At the DFT (r2SCAN) level, Ni5Pt2 intermetallic (space group C2/c) shows a DOS at the Fermi level of 1.03 per eV per atom.
According to DFT (r2SCAN), TlZn4Sb3O12 (space group R3) has a theoretical band gap of 2.49 eV.
At the r²SCAN+rVV10 level, C11H7NO2 (space group P-1) shows an electron effective mass for density of states calculations of 8.4 mₑ, a CB effective density of states at 300 K of 6.1e+20 cm⁻³, a gap to the next-higher conduction band of 0.06 eV, an effective mass of holes of 5.0 mₑ, a hole density-of-states effective mass of 5.6 mₑ and a VB effective density of states at 300 K of 3.3e+20 cm⁻³.
According to DFT (r2SCAN), ScCuAgZn (space group F-43m) has a theoretical band gap of 0.00 eV.
At the DFT (r2SCAN) level, SrY2Ni4Ga2 intermetallic (space group C2/m) shows an interband ε_2 at 0.5 eV of 76, an interband ε_2 at 0.75 eV of 49, an interband ε_2 at 1 eV of 37, an interband ε_2 at 1.25 eV of 24, an interband ε_2 at 1.5 eV of 19 and an interband ε_2 at 2 eV of 14.
According to r²SCAN+rVV10, the potassium barium bromide KBa2Br5 (space group Immm) has a convex hull distance ΔE_hull of 112 meV/atom, an E_coh per atom of 3.90 eV/atom and a mass density of 3.87 g cm⁻³.
At the hybrid DFT (HSE06) level, the copper chromium fluoride CuCrF5 (space group C2/m) shows a max abs(m) in Cr atomic spheres of 2.42 μ_B and a max abs(m) in Cu atomic spheres of 0.82 μ_B.
According to DFT (r2SCAN), the barium cobalt iridium germanide BaCoIrGe2 (space group I-4m2) has an occupation n_5p per Ba atom of 6.0, a mean energy of the filled barium 5p states measured from the Fermi level of -13.75 eV, an occupation n_3d per Co atom of 8.0, a mean energy of the filled cobalt 3d states measured from the Fermi level of -1.56 eV, an occupation n_5d per Ir atom of 8.1 and a mean energy of the filled iridium 5d states measured from the Fermi level of -3.26 eV.
At the DFT (r2SCAN) level, Zr3Ir2AuAl3 intermetallic (space group P-62m) shows a ⟨q_Bader⟩(Zr) of 1.68 e, a ⟨q_Bader⟩(Ir) of -3.15 e, a ⟨q_Bader⟩(Au) of -3.12 e and a ⟨q_Bader⟩(Al) of 1.46 e.
At the r²SCAN+rVV10 level, SnI2O6F2 (space group P2_1) shows a ⟨q_Bader⟩(Sn) of 2.73 e, a ⟨q_Bader⟩(I) of 2.81 e, a ⟨q_Bader⟩(O) of -1.14 e and a ⟨q_Bader⟩(F) of -0.76 e.
According to r²SCAN+rVV10, CeNI (space group P4/nmm) has a convex hull distance ΔE_hull of 0.0 meV/atom, an E_coh per atom of 5.33 eV/atom, a mass density of 6.36 g cm⁻³ and a ΔH_f (incl. SOC) of -1.792 eV/atom.
According to r²SCAN+rVV10 shifted to the HSE06 gap, InBr3 (space group C2/m) has a long-wavelength limit of the optical refractive index n_∞ of 2.00, an ion-clamped dielectric constant of 4.00, a 589 nm refractive index of 2.06, a double refraction at long wavelengths of 0.025, a refractive-index anisotropy at 589 nm of 0.028 and an Abbe no. of 21.
According to r²SCAN+U, the calcium yttrium molybdenum oxide Ca2YMoO6 (space group C2/m) has an electron effective mass for density of states calculations of 2.5 mₑ, a CB effective density of states at 300 K of 1e+20 cm⁻³, a separation between the lowest conduction band and the next one of the same spin of 0.13 eV, an effective mass of holes of 7.6 mₑ, a hole density-of-states effective mass of 11 mₑ and a VB effective density of states at 300 K of 9.6e+20 cm⁻³.
At the DFT (r2SCAN) level, Fe5IrPt2 intermetallic (space group I4/mmm) shows a distance between nearest iron atoms of 2.61 Å, a d_NN(Fe–Ir) of 2.61 Å and a d_NN(Fe–Pt) of 2.61 Å.
According to r²SCAN+rVV10 shifted to the HSE06 gap, Pb6MoO6(BO3)2 (space group Cmcm) has a real part of the refractive index for E ∥ a at 589 nm of 2.28, a n_b(589 nm) of 2.26 and a c-axis refractive index at 589 nm of 2.26.
According to DFT (r2SCAN), Pt5Al intermetallic (space group C2/m) has an ε_1 at 633 nm of -13 and an imaginary part of the dielectric function at 633 nm of 22.